| Compound | Symmetry | Case | Functional | Remark | Result |
|---|---|---|---|---|---|
| BBrO$_{3}$Pb$_{2}$ | P321, trigonal | n-type carriers | r²SCAN + SOC | - | max. power factor/τ (T = 300 K) 13 ×10¹⁰ W/(m K² s); max. power factor/τ (T = 600 K) 31 ×10¹⁰ W/(m K² s); max. power factor/τ (T = 900 K) 42 ×10¹⁰ W/(m K² s) |
| LiN$_{3}$ (lithium azide) | C2/m, monoclinic | mobile holes (h⁺) | r²SCAN + SOC | - | max. power factor/τ (T = 300 K) 11 ×10¹⁰ W/(m K² s); max. power factor/τ (T = 600 K) 36 ×10¹⁰ W/(m K² s); max. power factor/τ (T = 900 K) 60 ×10¹⁰ W/(m K² s) |
| orthorhombic lithium titanyl phosphate | - | n-type carriers | r²SCAN + SOC | The electrons are so heavy that they may hop rather than move in bands, which the calculation assumes | max. power factor/τ (T = 300 K) 8.1 ×10¹⁰ W/(m K² s); max. power factor/τ (T = 600 K) 9.7 ×10¹⁰ W/(m K² s); max. power factor/τ (T = 900 K) 10 ×10¹⁰ W/(m K² s) |
| AlCaF$_{6}$In | P312, trigonal | mobile holes (h⁺) | HSE06 + SOC | - | max. power factor/τ (T = 300 K) 11 ×10¹⁰ W/(m K² s); max. power factor/τ (T = 600 K) 22 ×10¹⁰ W/(m K² s); max. power factor/τ (T = 900 K) 24 ×10¹⁰ W/(m K² s) |
| BaF$_{8}$MgZn$_{2}$ | P-1, triclinic | mobile holes (h⁺) | HSE06 + SOC | - | max. power factor/τ (T = 300 K) 18 ×10¹⁰ W/(m K² s); max. power factor/τ (T = 600 K) 31 ×10¹⁰ W/(m K² s); max. power factor/τ (T = 900 K) 34 ×10¹⁰ W/(m K² s) |
| ZnPo | F-43m | holes | r²SCAN + SOC | The undoped crystal's own electrons and holes change the coefficient by 10 μV/K or more up to 10¹⁹ per cm³ at 300 K, up to 10¹⁹ at 600 K and up to 10²⁰ at 900 K, and the second set's often at heavier doping and lower temperature too. Those values, of which some even have their sign reversed, hang on the gap, and on giving electrons and holes the same relaxation time. r2SCAN can close a real gap. HSE06 gives these bands no gap | max. power factor/τ (T = 300 K) 3.7 ×10¹⁰ W/(m K² s); max. power factor/τ (T = 600 K) 10 ×10¹⁰ W/(m K² s); max. power factor/τ (T = 900 K) 19 ×10¹⁰ W/(m K² s) |
| Al$_{2}$InP$_{3}$ | Cc, monoclinic | n-type carriers | HSE06 + SOC | - | max. power factor/τ (T = 300 K) 8.3 ×10¹⁰ W/(m K² s); max. power factor/τ (T = 600 K) 25 ×10¹⁰ W/(m K² s); max. power factor/τ (T = 900 K) 45 ×10¹⁰ W/(m K² s) |
| S$_{3}$SbTl$_{3}$ | R3m, rhombohedral | mobile holes (h⁺) | r²SCAN + SOC | The undoped crystal's own electrons and holes change the coefficient by 10 μV/K or more up to 10¹⁸ per cm³ at 900 K, and the second set's often at heavier doping and lower temperature too. Those values hang on the gap, and on giving electrons and holes the same relaxation time. r2SCAN usually makes a gap too narrow. HSE06 gives these bands a gap of 1.58 eV | max. power factor/τ (T = 300 K) 17 ×10¹⁰ W/(m K² s); max. power factor/τ (T = 600 K) 40 ×10¹⁰ W/(m K² s); max. power factor/τ (T = 900 K) 54 ×10¹⁰ W/(m K² s) |
| Ba5Si8O21 | C2/c | electrons | r²SCAN + SOC | - | max. power factor/τ (T = 300 K) 2.9 ×10¹⁰ W/(m K² s); max. power factor/τ (T = 600 K) 7.1 ×10¹⁰ W/(m K² s); max. power factor/τ (T = 900 K) 11 ×10¹⁰ W/(m K² s) |
| Mg4TeSe3 | R3m | electrons | r²SCAN + SOC | - | maximum S²σ/τ at 600 K for abs(S) ≥ 100 μV/K 5.2 ×10¹⁰ W/(m K² s); maximum S²σ/τ at 900 K for abs(S) ≥ 100 μV/K 12 ×10¹⁰ W/(m K² s) |
| Ag$_{2}$Se$_{3}$Si | Cc, monoclinic | mobile holes (h⁺) | HSE06 + SOC | - | max. power factor/τ (T = 300 K) 15 ×10¹⁰ W/(m K² s); max. power factor/τ (T = 600 K) 21 ×10¹⁰ W/(m K² s); max. power factor/τ (T = 900 K) 23 ×10¹⁰ W/(m K² s) |
| ordered SnTe$_{0.2}$Se$_{0.8}$ | C2/m, monoclinic | n-type carriers | HSE06 + SOC | - | max. power factor/τ (T = 300 K) 18 ×10¹⁰ W/(m K² s); max. power factor/τ (T = 600 K) 40 ×10¹⁰ W/(m K² s); max. power factor/τ (T = 900 K) 70 ×10¹⁰ W/(m K² s) |
| HfO$_{8}$SrV$_{2}$ | C2/m, monoclinic | mobile holes (h⁺) | r²SCAN + SOC | - | max. power factor/τ (T = 300 K) 9.3 ×10¹⁰ W/(m K² s); max. power factor/τ (T = 600 K) 23 ×10¹⁰ W/(m K² s); max. power factor/τ (T = 900 K) 29 ×10¹⁰ W/(m K² s) |
| C$_{6}$H$_{4}$N$_{10}$S$_{2}$Zn | C2/c, monoclinic | mobile holes (h⁺) | HSE06 + SOC | The holes are so heavy that they may hop rather than move in bands, which the calculation assumes | max. power factor/τ (T = 300 K) 7.0 ×10¹⁰ W/(m K² s); max. power factor/τ (T = 600 K) 8.9 ×10¹⁰ W/(m K² s); max. power factor/τ (T = 900 K) 8.4 ×10¹⁰ W/(m K² s) |
| AgCuIn$_{2}$Te$_{4}$ | I-42m, tetragonal | n-type carriers | HSE06 + SOC | - | max. power factor/τ (T = 300 K) 3.5 ×10¹⁰ W/(m K² s); max. power factor/τ (T = 600 K) 12 ×10¹⁰ W/(m K² s); max. power factor/τ (T = 900 K) 24 ×10¹⁰ W/(m K² s) |
| AgBi$_{2}$InS$_{5}$ | Cmc2$_{1}$, orthorhombic | n-type carriers | HSE06 + SOC | - | maximum S²σ/τ at 300 K for abs(S) ≥ 100 μV/K 4.9 ×10¹⁰ W/(m K² s) |
| Zn8TeSe7 | F-43m | electrons | HSE06 + SOC | - | max. power factor/τ (T = 300 K) 1.5 ×10¹⁰ W/(m K² s); max. power factor/τ (T = 600 K) 4.1 ×10¹⁰ W/(m K² s); max. power factor/τ (T = 900 K) 7.3 ×10¹⁰ W/(m K² s) |
| TlAsF$_{6}$ (thallium hexafluoroarsenate) | R-3, rhombohedral | mobile holes (h⁺) | HSE06 + SOC | - | max. power factor/τ (T = 300 K) 22 ×10¹⁰ W/(m K² s); max. power factor/τ (T = 600 K) 28 ×10¹⁰ W/(m K² s); max. power factor/τ (T = 900 K) 28 ×10¹⁰ W/(m K² s) |
| Lu$_{3}$NbO$_{7}$ | P-1, triclinic | mobile holes (h⁺) | HSE06 + SOC | - | max. power factor/τ (T = 300 K) 9.4 ×10¹⁰ W/(m K² s); max. power factor/τ (T = 600 K) 13 ×10¹⁰ W/(m K² s); max. power factor/τ (T = 900 K) 15 ×10¹⁰ W/(m K² s) |
| TaNiAs | Pnma | electrons | r²SCAN + SOC | The undoped crystal's own electrons and holes change the coefficient by 10 μV/K or more up to 10²⁰ per cm³ at 300 K, up to 10²¹ at 600 K and up to 10²¹ at 900 K, and the second set's often at heavier doping and lower temperature too. Those values, of which some even have their sign reversed, hang on the overlap, and on giving electrons and holes the same relaxation time. r2SCAN can close a real gap. HSE06 gives these bands no gap | max. power factor/τ (T = 300 K) 20 ×10¹⁰ W/(m K² s); max. power factor/τ (T = 600 K) 36 ×10¹⁰ W/(m K² s); max. power factor/τ (T = 900 K) 22 ×10¹⁰ W/(m K² s) |
| GeO$_{8}$P$_{2}$Sr | C2/m, monoclinic | mobile holes (h⁺) | HSE06 + SOC | - | max. power factor/τ (T = 300 K) 15 ×10¹⁰ W/(m K² s); max. power factor/τ (T = 600 K) 29 ×10¹⁰ W/(m K² s); max. power factor/τ (T = 900 K) 37 ×10¹⁰ W/(m K² s) |
| monoclinic AlNbO4 | C2/m | electrons | r²SCAN + SOC | - | max. power factor/τ (T = 300 K) 13 ×10¹⁰ W/(m K² s); max. power factor/τ (T = 600 K) 27 ×10¹⁰ W/(m K² s); max. power factor/τ (T = 900 K) 40 ×10¹⁰ W/(m K² s) |
| ordered In$_{0.5}$Al$_{0.5}$Sb | P-4m2, tetragonal | n-type carriers | HSE06 + SOC | - | max. power factor/τ (T = 300 K) 12 ×10¹⁰ W/(m K² s); max. power factor/τ (T = 600 K) 48 ×10¹⁰ W/(m K² s); max. power factor/τ (T = 900 K) 100 ×10¹⁰ W/(m K² s) |
| ordered BaTe$_{0.25}$Se$_{0.75}$ | Pmmm, orthorhombic | n-type carriers | r²SCAN + SOC | - | max. power factor/τ (T = 300 K) 10 ×10¹⁰ W/(m K² s); max. power factor/τ (T = 600 K) 29 ×10¹⁰ W/(m K² s); max. power factor/τ (T = 900 K) 52 ×10¹⁰ W/(m K² s) |
| GaBF4 | Pnma | holes | r²SCAN + SOC | The holes are so heavy that they may hop rather than move in bands, which the calculation assumes | max. power factor/τ (T = 300 K) 14 ×10¹⁰ W/(m K² s); max. power factor/τ (T = 600 K) 19 ×10¹⁰ W/(m K² s); max. power factor/τ (T = 900 K) 22 ×10¹⁰ W/(m K² s) |
| BaMo$_{2}$O$_{8}$Rb$_{2}$ | R-3m, rhombohedral | mobile holes (h⁺) | r²SCAN + SOC | The holes are so heavy that they may hop rather than move in bands, which the calculation assumes | max. power factor/τ (T = 300 K) 9.6 ×10¹⁰ W/(m K² s); max. power factor/τ (T = 600 K) 11 ×10¹⁰ W/(m K² s); max. power factor/τ (T = 900 K) 11 ×10¹⁰ W/(m K² s) |
| RuSi$_{2}$ | Cmce, orthorhombic | n-type carriers | HSE06 + SOC | - | maximum S²σ/τ at 300 K for abs(S) ≥ 100 μV/K 8.0 ×10¹⁰ W/(m K² s) |
| Na$_{3}$OS$_{3}$V | Cmc2$_{1}$, orthorhombic | mobile holes (h⁺) | HSE06 + SOC | - | max. power factor/τ (T = 300 K) 4.4 ×10¹⁰ W/(m K² s); max. power factor/τ (T = 600 K) 6.0 ×10¹⁰ W/(m K² s); max. power factor/τ (T = 900 K) 7.1 ×10¹⁰ W/(m K² s) |
| CsICl$_{2}$ (cesium dichloroiodide) | R-3m, rhombohedral | mobile holes (h⁺) | r²SCAN + SOC | - | max. power factor/τ (T = 300 K) 19 ×10¹⁰ W/(m K² s); max. power factor/τ (T = 600 K) 31 ×10¹⁰ W/(m K² s); max. power factor/τ (T = 900 K) 36 ×10¹⁰ W/(m K² s) |
| β-potassium sulfate | - | n-type carriers | r²SCAN + SOC | - | max. power factor/τ (T = 300 K) 3.0 ×10¹⁰ W/(m K² s); max. power factor/τ (T = 600 K) 8.4 ×10¹⁰ W/(m K² s); max. power factor/τ (T = 900 K) 15 ×10¹⁰ W/(m K² s) |
| natisite-type lithium titanium silicate | - | mobile holes (h⁺) | r²SCAN + SOC | - | max. power factor/τ (T = 300 K) 5.5 ×10¹⁰ W/(m K² s); max. power factor/τ (T = 600 K) 16 ×10¹⁰ W/(m K² s); max. power factor/τ (T = 900 K) 29 ×10¹⁰ W/(m K² s) |
| sillenite Bi$_{12}$GeO$_{20}$ | - | mobile holes (h⁺) | HSE06 + SOC | - | max. power factor/τ (T = 300 K) 11 ×10¹⁰ W/(m K² s); max. power factor/τ (T = 600 K) 22 ×10¹⁰ W/(m K² s); max. power factor/τ (T = 900 K) 28 ×10¹⁰ W/(m K² s) |